## hcp yttrium
PBEsol results
resistivity times mean free path, ρλ (in the basal plane): 13.90 10⁻¹⁶ Ω m²
resistivity times mean free path, ρλ (along c): 6.179 10⁻¹⁶ Ω m²

## Mo3AlC2 [P63/mmc]
PET-OMAD-S (machine-learned potential) results
lowest optical phonon at the zone centre (negative if imaginary): 55.42 cm⁻¹

## RbNaH2O2 [Pm], +2% biaxial strain in the (001) plane
r2SCAN results
energy relative to the unstrained cell: 1.729 meV/atom
mean in-plane stress, positive in tension: 0.830 GPa

## ScGaN2 [P4/mmm, no. 123]
PET-MAD-S 1.6 (machine-learned potential) results
remark: without LO-TO splitting
highest zone-center phonon frequency: 575 cm⁻¹

## Rb2Li2AsBr [R3m]
PBEsol results
remark: doubtful: the gap is so narrow that the bands may be inverted
mean electron effective mass: 0.23 electron masses

## Cd4SSeTe2 [P3m1, no. 156], (0001) biaxial strain, ε = +1.5%
r2SCAN results
strain normal to the (0001) plane: -1.310 %

## Pb2SnHf3O9 [P-3m1, no. 164]
PBE+U results
hole mass (harmonic mean over directions): 0.488 m_e

## Al2NP [P-4m2, no. 115]
PBE+D3(BJ) results
remark: without LO-TO splitting
highest zone-center phonon frequency: 538 cm⁻¹